r2SCAN ΔSCF on r2SCAN+rVV10 geometries predicts that an F atom (in CHF2; bonded to C, and to Hf of the surface) of reacted CF2 (turned into CHF2 (with H from the slab, on Hf and O)) on amorphous HfO2 with 6.7 OH groups/nm² (coverage 0.84 per nm²) (remark: its lab check passed, but had no case like this; one small patch, and a learned potential made the glass; other products may be lower) has a core-level F 1s binding energy (from the vacuum level of the adsorbate-free surface, calibrated to one measured line) of 690.90 eV.